DFT results

Compound & System & Theory & Result \\
\hline
AlH(dmap) adsorbed on Al/Cu-terminated η2-CuAl(001) (axes b < c < a) & dmap: 1-dimethylamino-2-propoxide & rev-vdW-DF2 & shortest Al_ads–Al_surf distance 2.54 angstrom; minimum bond length from adsorbed-species aluminum to surface copper 2.71 angstrom; minimum bond length from adsorbed-species oxygen to surface aluminum 1.88 angstrom; minimum bond length from adsorbed-species hydrogen to surface aluminum 1.73 angstrom; max. C-C bond length (adsorbate) 1.53 angstrom; d_Al–O of the adsorbed species 1.91 angstrom \\
Al(CH$_{3}$)ClF at Al-terminated ZrAl$_{3}$(110) (D0₂₃ phase) & - & rev-vdW-DF2 & shortest Al_ads–Al_surf distance 2.90 angstrom; minimum bond length from adsorbed-species aluminum to surface zirconium 2.93 angstrom; minimum bond length from adsorbed-species chlorine to surface aluminum 2.35 angstrom; minimum bond length from adsorbed-species fluorine to surface aluminum 1.87 angstrom; d_Al–C of the adsorbed species 1.97 angstrom; d_C–H of the adsorbed species 1.10 angstrom \\